Ba₂Cu₂O₅ (#33); DFT-r2SCAN; mean phonon frequency (Ba): 98 cm-1; mean phonon frequency (Cu): 277 cm-1; mean phonon frequency (O): 399 cm-1
KNa₂BO₃ (#59); DFT-r2SCAN; mean phonon frequency (K): 122 cm-1; mean phonon frequency (Na): 224 cm-1; mean phonon frequency (B): 887 cm-1; mean phonon frequency (O): 433 cm-1
Mn2VO5 (C2/c); r²SCAN+U; mean phonon frequency (Mn): 221 cm-1; mean phonon frequency (V): 420 cm-1; mean phonon frequency (O): 414 cm-1
NdAl₃(BO₃)₄ (#155); DFT-r2SCAN; mean phonon frequency (Nd): 139 cm-1; mean phonon frequency (Al): 412 cm-1; mean phonon frequency (B): 914 cm-1; mean phonon frequency (O): 548 cm-1
CaTa₄O₁₁ (#182); DFT-r2SCAN; mean phonon frequency (Ca): 181 cm-1; mean phonon frequency (Ta): 181 cm-1; mean phonon frequency (O): 461 cm-1
C₂H₅Li₂NO₆S (#33); r²SCAN+rVV10; mean phonon frequency (Li): 434 cm-1; mean phonon frequency (C): 904 cm-1; mean phonon frequency (O): 499 cm-1; mean phonon frequency (N): 721 cm-1; mean phonon frequency (H): 1752 cm-1; mean phonon frequency (S): 682 cm-1
Sr₂Mn(OH)₆ (#14); r²SCAN+U; mean phonon frequency (Sr): 128 cm-1; mean phonon frequency (Mn): 189 cm-1; mean phonon frequency (O): 338 cm-1; mean phonon frequency (H): 1647 cm-1
SnSb₂Te₄ (#166); r²SCAN+rVV10; mean phonon frequency (Sn): 77 cm-1; mean phonon frequency (Sb): 85 cm-1; mean phonon frequency (Te): 87 cm-1
MnSb₂F₁₂ (#2); r²SCAN+U+rVV10; mean phonon frequency (Mn): 197 cm-1; mean phonon frequency (Sb): 243 cm-1; mean phonon frequency (F): 323 cm-1
KMgIrCl6 (P-31c); r²SCAN+rVV10; mean phonon frequency (K): 115 cm-1; mean phonon frequency (Mg): 247 cm-1; mean phonon frequency (Ir): 147 cm-1; mean phonon frequency (Cl): 198 cm-1
CuAlBr4 (P-42c); r²SCAN+rVV10; mean phonon frequency (Cu): 100 cm-1; mean phonon frequency (Al): 338 cm-1; mean phonon frequency (Br): 113 cm-1
PtRhF₆ (#2); DFT-r2SCAN; mean phonon frequency (Pt): 159 cm-1; mean phonon frequency (Rh): 254 cm-1; mean phonon frequency (F): 333 cm-1
YMnGeO₅ (#2); r²SCAN+U; mean phonon frequency (Y): 172 cm-1; mean phonon frequency (Mn): 281 cm-1; mean phonon frequency (Ge): 301 cm-1; mean phonon frequency (O): 453 cm-1
Ca₅Si₂N₆ (#12); DFT-r2SCAN; mean phonon frequency (Ca): 214 cm-1; mean phonon frequency (Si): 503 cm-1; mean phonon frequency (N): 497 cm-1
SnN2Se2 (C2/m); r²SCAN+rVV10; mean phonon frequency (Sn): 136 cm-1; mean phonon frequency (N): 458 cm-1; mean phonon frequency (Se): 141 cm-1
Ga₄As₃N (#215); DFT-r2SCAN; mean phonon frequency: 217 cm-1; Debye temperature of the mean phonon frequency: 417 K; widest phonon gap: 150 cm-1; zero point energy: 40.4 meV/atom; isochoric specific heat at 298 K: 0.346 J/(g K)